DFT results

LDA run on Mg2ZnO3 [P-3m1], biaxial ε∥ = +1.2%, (0001) plane (remark: without LO-TO splitting) finished: highest-frequency Γ mode without LO–TO splitting = 620 cm-1
LDA run on ScAl3C3 [P6_3/mmc], biaxial ε∥ = +2.25%, (0001) plane (remark: without LO-TO splitting) finished: highest-frequency Γ mode without LO–TO splitting = 813 cm-1